DFT results

[GGA-PBEsol] Ti4NiAl7 (space group Immm), (001) surface, 18.0 Å film: WF = 4.31 eV